Calculated properties

compound	case	method	remark	result
β-Si3N4(0001) with 6.0 NH2 and 6.0 NH per nm²	reaction N-H* + Ir(acac)3 → N-Ir(acac)2* + Hacac (first ligand exchange), 1.50 nm² cell	RPBE//r2SCAN+rVV10	not checked against measurements; a structure isn't fully relaxed	binding energy before reaction (negative if bound) 0.32 eV; reaction energy with both reactants and products at infinite separation 1.65 eV; E$_{rxn}$ at the most stable site found (separated products vs. separated reactants) 1.93 eV; energy of reaction from isolated reactants to adsorbed products, before any product desorbs 2.32 eV
otherwise hydrogen-terminated silicon (001)-(2×1) with one antimony atom in the nearest equivalent top site not bonded to the reaction site	reaction SiH2Cl2(g) → SiH2Cl* + Cl* (dissociative adsorption) at the two atoms of one dimer (bare Si and bare Si), bare Sb (no H), cell area 2.36 nm²	rev-vdW-DF2//r2SCAN+rVV10	not checked against measurements	binding energy before reaction (negative if bound) -0.42 eV; energy of the product relative to the separated reactants -2.27 eV
α-cristobalite SiO$_{2}$(101) with 4.9 Q3 silanols (single Si-OH) per nm²	reaction O-HfI3* + H2S → O-HfI2(SH)* + HI (co-reactant's ligand exchange; following O-H* + HfI4 → O-HfI3* + HI; the grafted Hf is bonded to one O and one OH of the surface), 1.63 nm² slab cell	HSE06-D3(BJ)//r2SCAN+rVV10	not checked against measurements	binding energy before reaction (negative if bound) -0.61 eV; reaction energy with both reactants and products at infinite separation 0.58 eV; E$_{rxn}$ at the most stable site found (separated products vs. separated reactants) 0.50 eV; energy of reaction from isolated reactants to adsorbed products, before any product desorbs 0.13 eV; desorption energy of the volatile product 0.45 eV
otherwise H-saturated Si(001)(2×1)	reaction SiH3CH3(g) → SiH2CH3* + H* (dissociative adsorption) at the two atoms of one dimer (bare Ge and bare Ge), 2.36 nm² slab cell	r2SCAN+rVV10	not checked against measurements	binding energy before reaction (negative if bound) -0.46 eV; energy of the product relative to the separated reactants -1.88 eV